DFT results

We ran hybrid DFT (HSE06) on Ga2YZn4 (Cmmm) (at 5 GPa) and found that its density of states within about 0.2 eV of the Fermi level is 0.250 states/eV per atom, its shear modulus (Hill average) is 51.55 GPa, its Young's modulus (Hill average) is 131.6 GPa, its Poisson's ratio (Hill average) is 0.277, its longitudinal speed of sound in a polycrystal is 4.864 km/s and its transverse speed of sound in a polycrystal is 2.703 km/s. When C14H8Te2 (P21/c) is calculated with r2SCAN+D4, the hole mass (harmonic mean over directions) is 2.038 m_e.